Computed values

Crystal, Space group, Method, Energy of formation [eV/atom]
cubic Ho1 La1 Zn2, Fm-3m, DFT-r2SCAN, -0.34